{"compound": "cubic MnCo3", "space_group": "Pm-3m", "method": "optB88-vdW", "remark": "doubtful", "DOS within ~0.2 eV of EF [states/eV per atom]": 2.000, "Fermi-surface average of vF [10⁵ m/s]": 2.135}
{"compound": "In3Sb", "space_group": "Pmm2", "system": "-2.4% biaxial strain in the (100) plane", "method": "DFT-PBEsol", "average of the two in-plane principal stresses (tension taken as positive) [GPa]": -2.234}
{"compound": "Sb4Se3Te3", "space_group": "Pm", "system": "-2% uniaxial strain along [100]", "method": "PBE+D3(BJ)", "remark": "doubtful: the gap is so narrow that the bands may be inverted", "directionally averaged hole effective mass (harmonic mean) [m₀]": 0.250}
{"compound": "W3MoO12", "space_group": "I4mm", "system": "+2% uniaxial strain along [110], other dimensions held", "method": "DFT (LDA)", "remark": "doubtful: the gap is so narrow that the bands may be inverted", "me* [m₀]": 0.22}
{"compound": "manganese aluminate spinel", "space_group": "Fd-3m", "system": "-0.8% biaxial strain parallel to (001)", "method": "DFT-PBEsol", "total magnetic moment per atom [Bohr magnetons per atom]": 0.00}
{"compound": "rhombohedral Na2ClBr", "space_group": "R-3m", "method": "DFT-PBEsol", "calculated E_gap [eV]": 4.25}
{"compound": "PdNi3Si4", "space_group": "Pm", "system": "+1% uniaxial strain along [100]", "method": "GFN1-xTB (tight binding)", "remark": "doubtful: it relaxed to a cell whose proportions differ from the given one's by over 8%", "volume [A^3/atom]": 14.4}
{"compound": "tetragonal LaNi2ZnSi", "space_group": "I4mm", "method": "RPBE", "DOS within ~0.2 eV of EF [states/eV per atom]": 0.885}
{"compound": "monoclinic In2SeS", "space_group": "Pm", "method": "PBE+D3(BJ)", "lattice parameter a [angstrom]": 6.847, "unit-cell parameter b [angstrom]": 3.961, "length of lattice vector c [angstrom]": 8.523, "crystal density [g/cm3]": 5.092, "nearest-neighbor distance averaged over all atoms [angstrom]": 2.569, "cell angle beta (conventional cell) [deg]": 106.0}
{"compound": "monoclinic HfSnSe3Te", "space_group": "Cm", "system": "+1% biaxial strain parallel to (100)", "method": "DFT (LDA)", "DOS within ~0.2 eV of EF [states/eV per atom]": 0.351}
{"compound": "orthorhombic HfZr3N4", "space_group": "Cmmm", "system": "strained +2.25% in shear between [100] and [001]", "method": "DFT (r2SCAN)", "nearest-neighbor distance averaged over all atoms [angstrom]": 2.245, "distance from zirconium to the closest atom in its first coordination shell [angstrom]": 2.259, "longest center-to-vertex distance in the Zr coordination polyhedron [angstrom]": 2.355}
{"compound": "hexagonal Cr4ZnSiC2", "space_group": "P-6m2", "method": "SevenNet-l3i5 (machine-learned potential)", "remark": "without LO-TO splitting", "highest-frequency Γ mode without LO–TO splitting [cm-1]": 605}
{"compound": "rhombohedral LuInGa2O6", "space_group": "R3", "method": "MACE-MPA-0 (machine-learned potential)", "heat of formation [eV atom⁻¹]": -2.35}
{"compound": "cubic Pd2AuIn", "space_group": "Fm-3m", "method": "PET-MAD-S 1.6 (machine-learned potential)", "volume [A^3/atom]": 16.7}
{"compound": "orthorhombic cobalt diantimonide", "system": "[010] axis strained uniaxially by -1%", "method": "DFT-PBEsol", "DOS within ~0.2 eV of EF [states/eV per atom]": 0.318, "ΔE vs. the undeformed cell [meV per atom]": 1.553, "uniaxial tensile stress (negative in compression) [GPa]": -2.472}
{"compound": "tetragonal Cs2PbCdBr6", "space_group": "P4/mmm", "method": "PET-OMat-S (machine-learned potential)", "frequency of the lowest Γ-point optical mode (negative values denote imaginary frequencies) [cm-1]": -26.36}